{"compound": "Al3LuSc2O9", "space_group": "Cmmm, No. 65", "method": "PBE", "CBM effective mass [mₑ]": 0.74}
{"compound": "trigonal Te", "space_group": "P3121", "system": "-1% biaxial strain in the (0001) plane", "method": "r2SCAN", "CBM effective mass [mₑ]": 0.09, "measured": "unstrained Te (P3121): electron mass = 0.08 m_e (density-of-states)"}